Simulation summary

Formula  Space group  System  Theory  Mean distance to the nearest neighbour [Å]  Distance between the film's outermost nuclei [Å]  Shortest distance between two atoms [Å]
RbMgCrBr$_6$(11$\bar{2}$0) slab  P312  6.6 Å film  HSE06 hybrid DFT  2.542  6.543  2.380